Crystal	Space group	Case	Method	Remark	Surface energy σ [J/m^2]
hexagonal Ga<sub>2</sub>RhSr<sub>6</sub>	P-62m	(10-10) face, 22.9 Å film	r2SCAN+SOC	doubtful: it includes the strain energy of another functional's geometry	0.5
CaZrO3	Cmcm	(010) surface, 15.5 Å film	DFT-LDA	doubtful: it includes the strain energy of another functional's geometry	1.6
orthorhombic SnTi<sub>3</sub>	-	(010) face, 5.2 Å film	r2SCAN+D3(BJ)	-	2.0
tetragonal Pt<sub>2</sub>Co	I4/mmm	(100) face, 6.7 Å film	HISS	doubtful: it includes the strain energy of another functional's geometry	2.0